{"compound": "CaMgIn intermetallic", "space_group": "Pnma, No. 62", "system": "neutral Ca-on-Mg antisite, supercell size: 24 atoms", "method": "r2SCAN", "density of states within about 0.4 eV of the Fermi level [states/eV per atom]": 0.602}
{"compound": "mercury molybdenum oxide Hg2Mo2O7", "space_group": "P-1, No. 2", "system": "W replacing Mo (site 1 of 2), 1 out of 8", "method": "HSE06", "remark": "doubtful: it includes the strain energy of another functional's geometry", "substitution energy [eV]": -0.63}
{"compound": "hafnium nickel phosphide Hf4Ni3P8", "space_group": "P-4m2, No. 115", "system": "Zr replacing Hf (10-fold site), doped with 25% zirconium", "method": "LDA+SOC", "density of states within about 0.4 eV of the Fermi level [states/eV per atom]": 0.412}
{"compound": "Rb2KTa2NbO9", "space_group": "P3m1, No. 156", "method": "MACE-MPA-0 (machine-learned potential)", "formation energy [eV per atom]": -2.68}
{"compound": "HgB2C8N8", "space_group": "P-3m1", "method": "rVV10", "bulk modulus [GPa]": 18}
{"compound": "cubic ReO3", "space_group": "Pm-3m", "system": "N substituting for O, 2.08% N", "method": "HSE06", "density of states within about 0.4 eV of the Fermi level [states/eV per atom]": 0.169}
{"compound": "Ba2SiO2S2", "space_group": "P21/m, No. 11", "method": "HSE06", "lattice constant a [Å]": 6.584, "lattice constant b [Å]": 6.119, "lattice constant c [Å]": 8.148, "density [g/cm³]": 4.255, "mean distance to the nearest neighbour [Å]": 2.094, "β of the conventional cell [°]": 108.5}
{"compound": "CdHgZn3S5", "space_group": "Pm", "method": "HSE06", "remark": "doubtful: it includes the strain energy of another functional's geometry", "energy of mixing from Hg2Zn3S5 and Cd2Zn3S5 in the R3m structure [meV/atom]": -0.467}